Simulation summary

| Formula | Space group | System | Method | Computed E_g [eV] |
|---|---|---|---|---|
| tetragonal CrHf3N4 | #123 | - | HSE06 hybrid DFT | 0.00 |
| Li2ReCl6 | R-3 | sheet, 1 layer | DFT-LDA | 0.76 |